DFT results

Ge5Si11 (Pm, monoclinic), neutral vacant germanium site (Va(Ge)) (site 4 of 5), 32-atom host supercell, Ge-rich regime
functional: DFT-PBE
remark: doubtful: the cell, or its vacuum, may be too small for this result
E_form: 2.26 eV

HfSn2GeO8 (Pm), neutral O vacancy (site 2 of 8), 24-atom cell, from the pure elements
functional: MACE-MPA-0+D3(BJ) (machine-learned potential)
E_form: 4.29 eV